DFT results

compound	symmetry	system	method	total energy minus that of the I4/mmm configuration in which 100% of pairs are unlike [meV per atom]
CoNiAgAl3	I4/mmm	I4/mmm ordering, 80% unlike pairs	PET-OMat-S (machine-learned potential)	-6.471